DFT results

Hf(NMe2)4 adsorbed on aminated monoclinic HfO2(001), with 3.8 bridging NH2 and 3.8 bridging OH per nm² (coverage 0.95 per nm², intact) was studied in rev-vdW-DF2//r²SCAN+rVV10 (remark: not checked against measurements; the surface is metastable, as it has a lower form; at best metastable, as a reacted form is lower in r2SCAN+rVV10), where its adsorption energy E<sub>ads</sub> (negative = exothermic) equals -0.96 eV.

Within B2GP-PLYP-D3(BJ)//ωB97X-D3(BJ), the electron-induced loss of a singly charged oxygen cation from gas-phase COF<sub>2</sub> leaving neutral CF<sub>2</sub> and 2 free electrons (remark: not checked against measurements) is found to have a reaction threshold energy from thermochemistry at 0 K of 20.42 eV.

Within ωB97M-V//ωB97X-D3(BJ), the gas-phase dissociation GaF3(thf)⁻ (in loosely held pieces) → GaF3⁻ + THF (thf: tetrahydrofuran) (remark: not checked against measurements) is found to have an energy of dissociation at 0 K of 0.39 eV.

An O atom (bonded to 2 In and 2 Zn; 3.32 Å from the defect) at interstitial H (charge -1; as a hydroxyl; nearest metals Ga at 2.4 Å, Ga at 2.5 Å, Zn at 2.8 Å, Ga at 2.9 Å and Ga at 3.1 Å) in a-InGaZnO<sub>4</sub> was studied in HSE06 on r²SCAN geometries (remark: such values missed their lab check; a learned potential made the glass; metals trap two of the electrons, and in HSE06 such forms are almost never as stable as charge +1), where its oxygen-17 quadrupolar coupling C_Q equals 2.53 MHz.

Al-substituted rutile TiO<sub>2</sub> with interstitial hydrogen (8-f.u. supercell, 1 Al_Ti, 1 H_i) (lowest arrangement found, (110) film clamped to the lattice of MoO2, space group P1, the ideal rutile cell's axes a ≤ b, single domain at 0 K and fixed strain) was studied in LDA (remark: the same calculation in r2SCAN+rVV10 missed its lab check; undoped rutile TiO2 comes out much too soft), where its smallest principal static dielectric constant ε<sub>s</sub>,min equals 34.2, its middle eigenvalue of the static dielectric tensor equals 48.6 and its largest principal static dielectric constant equals 78.4.

Within r2SCAN, a Ga atom (neighbours O at 1.93, 1.93, 1.99 and 2.03 Å; H at 1.66 Å; nearest metal Zn at 3.12 Å; 1.66 Å from the defect) at an O vacancy holding two H (charge 0; as two H on metals; the missing O was bonded to 3 In and 1 Ga; nearest metals Ga at 1.9 Å, In at 2.3 Å, In at 2.3 Å, In at 2.4 Å and In at 3.5 Å) in amorphous 5:1:3 indium-gallium-zinc oxide (remark: such values missed their lab check; a learned potential made the glass) is found to have a nuclear quadrupole coupling constant C_Q of ⁷¹Ga of -16.3 MHz and a η (EFG) of 0.66.

An S atom (bonded to H and C, and to 2 W of the surface) of intact adsorbed MeSH on bare W(110) (coverage 0.88 per nm²) was studied in r²SCAN on r²SCAN+rVV10 geometries (remark: at best metastable, as a reacted form is lower), where its Bader effective charge of sulfur in the ground state equals -0.21 e, its q<sub>Bader</sub>(S) with the core hole (hole charge included) equals -0.39 e and its adsorbate's uptake of Bader electrons in response to core ionisation (overstates the charge transfer) equals 0.77.

Within PBEsol, rutile TiO2 with 2 La for Ti and 1 O vacancy in 8 formula units (lowest arrangement found, (110) film clamped to the lattice of SnO2, space group P1, the ideal rutile cell's axes a ≤ b) (remark: not checked against measurements; the rutile cell is probably only metastable; the rutile cell is partly reconstructed; functionals disagree on how polar it is; for one orientation of the dopants; undoped rutile TiO2 comes out much too soft; includes local shifts around the defects) is found to have an avg. Ti polar shift ∥ a of 0.017 Å, a site-averaged Ti polar displacement δ<sub>b</sub> of 0.010 Å, an avg. Ti polar shift ∥ c of 0.009 Å and an ionic dipole moment per unit volume from formal charges of 3.6 μC cm⁻².